[DFT (PBE)] B2NP (R3m): cell parameter a = 2.915 Å, cell parameter along the c axis = 14.48 Å
[rev-vdW-DF2] trigonal PtSeTe (P3m1), Sb replacing Pt, 1 of 9 replaced: cell parameter a = 3.960 Å, cell parameter along the c axis = 5.129 Å, ⟨dNN⟩ (dopant site, 6-fold coordination) = 2.857 Å, volume change per atom = 2.468 %